- Br2 adsorbed on fluorinated monoclinic HfO2(-111), with 18.3 F per nm², coverage 0.76 per nm², intact: r2SCAN+rVV10 (remark: the surface is metastable, as it has a lower form) net Bader charge of the adsorbate 0.05 e, vacuum level shift ΔE_vac due to adsorption -0.20 eV
- Al(N(CH3)2) adsorbed on Al-terminated θ-CuAl2(001): optB88-vdW//rev-vdW-DF2 (remark: the same calculation in rev-vdW-DF2 missed its lab check) E_form using solid Al and CH4, NH3 and H2 gases as references 0.80 eV
- gaseous CrO2F2, name: difluorodioxochromium: PBE0-D3(BJ)//ωB97X-D3(BJ) (remark: not checked against measurements; the double hybrid and the other functionals disagree) ionization energy without geometry relaxation 12.73 eV, IP_ad 12.29 eV, EA_vert 3.02 eV, AEA 3.66 eV, vertical detachment energy of the anion 4.24 eV
- OAc⁻ + Mg DEA channel of gaseous Mg(OAc): CCSD(T)//ωB97X-D3(BJ) (remark: not checked against measurements) reaction threshold energy from thermochemistry at 0 K 0.46 eV
- W on Mo's site beside O on S's site in free-standing monolayer 2H-MoS2: rev-vdW-DF2 (remark: not checked against measurements) formation energy when neutral (from bcc W, O2 gas, bcc Mo and α-S) -1.26 eV
- [Mn(H2O)6]²⁺ + H3SiO4⁻ = [Mn(H3SiO4)(H2O)5]⁺ + H2O (aqueous), ligand, in any protonation state: silicate: PBE0-D3(BJ)/SMD//B3LYP-D4 with 12 explicit outer waters (remark: the same calculation in ωB97M-V/SMD missed its lab check; the method's mean absolute error on like measurements is 2.2 log units) log10 of the association constant at 25 °C 1.7
- Al,F-codoped polar orthorhombic Hf0.5Zr0.5O2 (Pca2₁) with Al on 12.5% of cation sites and F on 6.25% of anion sites, 0 GPa, one Hf14Zr14Al4O60F4 quasirandom supercell, spatially uniform +P to −P switching, cross-plane oxygen motion through Pbcm: r2SCAN+rVV10 (remark: a more distorted form of the stress-free polar phase is lower) volume per cation at the transition state 32.15 Å3, calculated band gap E_g (at the transition state) 4.33 eV
- CuAu-I ordered InGaAs2 in P-4m2, Li interstitial, ordered phase of the alloy, lowest-energy point on the hopping path: DFT (r2SCAN) (remark: a rival form or path lies close; not checked against measurements) ΔV_rel (q = +1, E_F = E_V) 10.4 Å3, defect relaxation volume in charge state +1 at E_F = E_CBM 25.8 Å3
- Si, N–N defect pair (N_{Si}–N_{Si}), charge 0, D3d symmetry, local vibrational mode: the highest of 2, shared by the defect's N and N, 2-fold degenerate: DFT (r2SCAN) harmonic isotopic shift on replacing both ¹⁴N atoms of the defect with ¹⁵N -18.0 cm-1
- wurtzite Ga0.75Sc0.25N containing 16.7 at.% lutetium relative to total cations, zero external stress, random alloy modelled by one Ga28Sc12Lu8N48 SQS, no domain walls: DFT (PBEsol) (remark: the same calculation in r2SCAN+rVV10 missed its lab check) piezoelectric coefficient d33 27.0 pm/V, piezoelectric coefficient d31 -10.0 pm/V, piezoelectric coefficient d15 -3.3 pm/V, effective piezoelectric coefficient d33,f of a clamped film along c 13.14 pm/V
- amorphous phase of Zr2Al2O7, reaction Al-O + HF → Al-F + H-O of one molecule with one Al-O bond, lowest obtained in a survey of bonds of the same type: PBE0-D3(BJ) on r2SCAN+rVV10 geometries (remark: the same calculation in r2SCAN+rVV10 missed its lab check on reaction energies; a learned potential made the glass; the search is unsure in glasses with a metal; the attacked bond doesn't fully break) reaction energy ΔE referenced to the isolated molecule and the bare glass, negative if favorable -1.17 eV
- Ni solute atom at the [001] symmetric tilt Σ5 (210) grain boundary in face-centred cubic Cu, preferred segregation site, areal solute density 1/0.86 nm⁻²: DFT (r2SCAN) distance between the nickel solute and its closest copper neighbor 2.40 angstrom, net Bader charge of the Ni solute -0.08 e, Voronoi atomic volume of segregated Ni 11.2 Å3
- InGaZnO4 (amorphous), Ga atom (with a share of the trapped electrons; neighbours O at 1.96, 2.05 and 2.11 Å; nearest metal Zn at 2.54 Å; 3.35 Å from the defect) at an O vacancy (charge 0; the missing O was bonded to 2 Ga and 1 Zn; nearest metals Ga at 1.1 Å, Zn at 2.1 Å, Ga at 2.8 Å, Ga at 3.0 Å and Ga at 3.2 Å): r2SCAN ΔSCF (remark: not checked against measurements; a learned potential made the glass) Ga 2p binding energy relative to the average for gallium in the defect-free film -0.31 eV
- Cu_2 on TiN(111) whose next N layer is fully replaced by F, minimum-energy configuration found, non-reacted with the surface: DFT (PBEsol) (remark: the same calculation in r2SCAN+rVV10 missed its lab check; an idealized termination) binding energy per atom relative to isolated adatoms (positive = bound) 1.30 eV, reaction energy for cluster(N) → cluster(N−1) + isolated adatom, all adsorbed 2.61 eV, per-atom energy with the bulk metal as zero 2.70 eV, mean adsorption energy per atom relative to free atoms (positive = exothermic) 1.37 eV
- In-doped Si (Fd-3m, 3.12 at.% substitutional In, 1.5×10²¹ cm⁻³), neutral dopants in a periodic supercell, undoped r2SCAN lattice parameters, without SOC: LAK on r2SCAN geometries (remark: not checked against measurements) depth of the Fermi level below the VBM 0.329 eV, distance of the Fermi level below the bottom of the conduction band 1.235 eV
- hydroxylated anatase TiO2(001) slab with 4.7 terminally bound OH per nm² of surface, F atom (bonded to 2 Ti of the surface) of reacted MoF6 (split into F5MoO (with O from the slab, on Ti) and F (on Ti)), surface concentration Γ = 0.78 nm⁻²: r2SCAN on r2SCAN+rVV10 geometries (remark: the real surface's full reconstruction is left out; other products may be lower) Bader charge on F in the ground state -0.72 e, Bader charge of F with the core hole (hole charge included) -0.01 e, ΔN_Bader of the adsorbate (core-hole state minus ground state, overestimates charge transfer) 0.32
- decomposition of the BO adsorbate to B and O adatoms on silicon-terminated TaSi2(10-12): rev-vdW-DF2 (remark: this method missed its lab check) activation barrier relative to the adsorbed reactant 0.72 eV
- freestanding (011)-oriented Hf0.5Zr0.5O2 thin film 8 cation layers thick, cut from the ferroelectric orthorhombic Pca2_1 phase, polar c axis, alternating Hf and Zr planes, 1×2 supercell, 3 F⁻ adsorbed on the positive surface and 3 O replaced by F on the negative surface per 75 Å² cell: r2SCAN+rVV10 (remark: not checked against measurements) total energy of the corresponding bulk phase relative to the bulk m-phase (P21/c) 38.7 meV per cation, difference in vacuum energy level, positively poled face minus negatively poled face -0.01 eV
- CH2NC(ads) → CHNC(ads) + H(ads) on the Ir(111) surface: r2SCAN+rVV10//rev-vdW-DF2 (remark: the same calculation in rev-vdW-DF2 missed its lab check) activation barrier relative to the adsorbed reactant 0.71 eV
- SiH2Br2 adsorbed on the Si-terminated C54 TiSi2(111) surface: rev-vdW-DF2 (remark: this method missed its lab check on binding energies; some starts fell apart, so it may be short-lived) ΔG of adsorption at 200 °C and a pressure of 10 Pa, harmonic adsorbate model 0.64 eV, ΔG of adsorption at 300 °C and a pressure of 10 Pa, harmonic adsorbate model 0.89 eV, ΔG of adsorption at 400 °C and a pressure of 10 Pa, harmonic adsorbate model 1.14 eV
- wurtzite AlN containing 33.3 at.% indium relative to total cations, (0001)-oriented film at -1% biaxial strain, single Al32In16N48 special quasirandom structure, lowest unconstrained polarization-switching path found for 48 formula units: DFT (LDA) (remark: not checked against measurements) switching barrier E_b 101.9 meV per formula unit
- dissociative electron attachment to gas-phase TaCl4(OCH2CF3) yielding TaCl3(OCH2CF3)⁻ + Cl: B2GP-PLYP-D3(BJ)//ωB97X-D3(BJ) (remark: not checked against measurements) reaction threshold energy from thermochemistry at 0 K 2.19 eV
- gas-phase dissociation Co(C2Me2)(CO)(NO) → Co(C2Me2)(NO) + CO, C2Me2: 2-butyne: PBE0-D3(BJ)//ωB97X-D3(BJ) (remark: not checked against measurements) energy required to break the bond at T = 0 K 1.40 eV
- gaseous InEt2(hmds)⁺, doublet, cation of: (bis(trimethylsilyl)amido)diethylindium (INCA-1): ωB97X-D3(BJ) zero-point energy 9.799 eV